We ran PET-OMat-S (machine-learned potential) on cubic EuHg (No. 221) and found that its shear modulus (VRH average) is 21.31 GPa, its Young's modulus (Voigt–Reuss–Hill average) is 53.16 GPa, its Poisson's ratio ν$_H$ in the Hill approximation is 0.247, its polycrystalline longitudinal sound velocity is 2.535 km/s, its transverse sound velocity v$_t$ of the polycrystalline aggregate is 1.468 km/s and its Θ$_D$ (elastic) is 156.8 K.